First-principles data

Ca6SO2I6 (P-31m, #162) / vdW-DF-cx / lowest optical phonon at the zone centre (negative if imaginary): 42.55 cm⁻¹
Au8Li (I4/mmm, #139) / GGA-PBEsol / lowest optical phonon at the zone centre (negative if imaginary): 60.54 cm⁻¹
Mg2CdHg3O6 (C2/m, #12) / r²SCAN / lowest optical phonon at the zone centre (negative if imaginary): 69.01 cm⁻¹
Ba4CuPdSi6 (Fmm2, #42) / SevenNet-0 (machine-learned potential) / lowest optical phonon at the zone centre (negative if imaginary): 43.23 cm⁻¹
In2GeF6 (C2/m, #12) / PET-OMat-S (machine-learned potential) / lowest optical phonon at the zone centre (negative if imaginary): 33.34 cm⁻¹
Ca2ZrTaO6 (Fm-3m) / SevenNet-l3i5 (machine-learned potential) / lowest optical phonon at the zone centre (negative if imaginary): -206.5 cm⁻¹
In2SnI4 (C2/m, #12) / SG4 / lowest optical phonon at the zone centre (negative if imaginary): 29.06 cm⁻¹
LaIr2In2 (I4/mmm, #139) / SevenNet-l3i5 (machine-learned potential) (remark: doubtful: it relaxed to a cell whose proportions differ from the given one's by over 8%) / lowest optical phonon at the zone centre (negative if imaginary): -48.24 cm⁻¹
PtAl4Sn (P4/mmm, #123) / PET-OMat-S (machine-learned potential) / lowest optical phonon at the zone centre (negative if imaginary): 63.74 cm⁻¹
V5W2 (I4/mmm, #139) / PET-OMat-S (machine-learned potential) / lowest optical phonon at the zone centre (negative if imaginary): 58.34 cm⁻¹
Na2NiH4 (I4/mmm) / GGA-PBEsol / lowest optical phonon at the zone centre (negative if imaginary): 164.9 cm⁻¹
Pt2IrNiSi4 (Pm, #6) / MACE-MPA-0 (machine-learned potential) / lowest optical phonon at the zone centre (negative if imaginary): 64.85 cm⁻¹
CoAg2 (I4/mmm, #139) / GGA-PBEsol / lowest optical phonon at the zone centre (negative if imaginary): 99.67 cm⁻¹
SrInAlSe4 (P4/nbm) / MACE-MPA-0 (machine-learned potential) / lowest optical phonon at the zone centre (negative if imaginary): 40.67 cm⁻¹
Pd12CoSn3 (P4/mmm, #123) / MACE-MPA-0 (machine-learned potential) / lowest optical phonon at the zone centre (negative if imaginary): 49.69 cm⁻¹
Zr4NbN4 (I4/m, #87) / GGA-PBEsol / lowest optical phonon at the zone centre (negative if imaginary): 178.7 cm⁻¹